RPA@r2SCAN run on TaNbNiSi2 in Cm finished: energy of mixing from Nb2NiSi2 and Ta2NiSi2 in the Immm structure = -8.321 meV/atom
RPA@r2SCAN run on TaNb3Ni2Si4 in Cm finished: energy of mixing from Nb2NiSi2 and Ta2NiSi2 in the Immm structure = -0.668 meV/atom